Crystal; Space group; System; Method; Result; measured
Al2PSb; Pmc21; +2.4% uniaxial strain along [001]; r²SCAN; "lattice parameter a 4.085 Å; lattice parameter b 7.083 Å; lattice parameter c 6.916 Å; volumetric mass density 3.431 g/cm³; mean distance to the closest neighbouring atom 2.461 Å; d_min(P–first shell) 2.391 Å"; -
Sr2Rh; Fm-3m; -; GGA-PBEsol; "lattice parameter a 7.196 Å; volumetric mass density 4.958 g/cm³; mean distance to the closest neighbouring atom 3.116 Å"; -
Ba2CN2Br2; C2/m; -0.5% biaxial strain in the (001) plane; r²SCAN; "lattice parameter a 10.32 Å; lattice parameter b 4.658 Å; lattice parameter c 7.847 Å; volumetric mass density 4.204 g/cm³; mean distance to the closest neighbouring atom 2.262 Å; d_min(Br–first shell) 3.262 Å"; -
orthorhombic AlInSc₂N₄; Cmmm, no. 65; (100) plane strained biaxially by -1%; r²SCAN; "lattice parameter a 6.329 Å; lattice parameter b 8.842 Å; lattice parameter c 3.098 Å; volumetric mass density 5.513 g/cm³; mean distance to the closest neighbouring atom 2.161 Å; d_min(Sc–first shell) 2.215 Å"; -
orthorhombic NbTaGe; Fmmm, no. 69; -; r²SCAN; "lattice parameter a 5.279 Å; lattice parameter b 8.748 Å; lattice parameter c 8.774 Å; volumetric mass density 11.36 g/cm³; mean distance to the closest neighbouring atom 2.663 Å"; -
tetragonal Cr₂V; I4/mmm, no. 139; -; r²SCAN; "lattice parameter a 2.867 Å; lattice parameter c 8.658 Å; volumetric mass density 7.230 g/cm³; mean distance to the closest neighbouring atom 2.468 Å"; -
MnCo4Ga3; R-3m; -1.2% biaxial strain in the (0001) plane; r²SCAN; "lattice parameter a 3.986 Å; lattice parameter c 19.95 Å; volumetric mass density 9.070 g/cm³; mean distance to the closest neighbouring atom 2.429 Å; d_min(Mn–first shell) 2.457 Å; longest Mn bond length in the first coordination shell 2.519 Å"; -
rhombohedral GeSb₂Te₄; R3m, no. 160; uniaxial strain ∥ [112̄0]: +3%; rVV10; "lattice parameter a 4.326 Å; lattice parameter c 42.83 Å; volumetric mass density 5.824 g/cm³; mean distance to the closest neighbouring atom 3.016 Å; d_min(Te–first shell) 2.863 Å; longest Te bond length in the first coordination shell 3.377 Å"; unstrained GeSb2Te4 (stable, layered, R-3m): density 6.467 g/cm³ (calculated from lattice parameters)
kotulskite (PdTe); P6₃/mmc, no. 194; (0001) plane strained biaxially by +0.5%; r²SCAN; "lattice parameter a 4.205 Å; lattice parameter c 5.706 Å; volumetric mass density 8.895 g/cm³; mean distance to the closest neighbouring atom 2.816 Å; d_min(Pd–first shell) 2.816 Å; longest Pd bond length in the first coordination shell 2.853 Å"; "unstrained PdTe (NiAs type, P63/mmc): a = 4.152, c = 5.672 Å (298 K); unstrained PdTe (kotulskite, nickeline type, P63/mmc): density 9.18 g/cm³"
triclinic GaAlZn₂Ag₂Te₆; P1, no. 1; -; HSE; "lattice parameter a 7.624 Å; lattice parameter b 7.625 Å; lattice parameter c 7.685 Å; volumetric mass density 5.523 g/cm³; mean distance to the closest neighbouring atom 2.646 Å"; -
WMo2; P-1; -; r²SCAN; "lattice parameter a 2.740 Å; lattice parameter b 5.233 Å; lattice parameter c 6.870 Å; volumetric mass density 13.22 g/cm³; mean distance to the closest neighbouring atom 2.729 Å; d_min(Mo–first shell) 2.729 Å"; -
trigonal SnZrHfSe₆; P312, no. 149; (0001) plane strained biaxially by -1%; r²SCAN+D3(BJ); "lattice parameter a 6.510 Å; lattice parameter c 6.292 Å; volumetric mass density 6.200 g/cm³; mean distance to the closest neighbouring atom 2.675 Å; d_min(Zr–first shell) 2.692 Å; longest Zr bond length in the first coordination shell 2.692 Å"; -